Computed values

| Compound | Space group | Case | Method | Substitutional energy [eV] |
|---|---|---|---|---|
| Al1 Bi1 S2 | No. 12 | substitutional tin on the aluminum site, on 1 of 8 sublattice sites | PET-OMAD-S (machine-learned potential) | 1.98 |
| Bi2 S2 Se1 | - | substitutional bromine on the selenium site in a sheet, on 1 of 7 sublattice sites | PBEsol | 0.09 |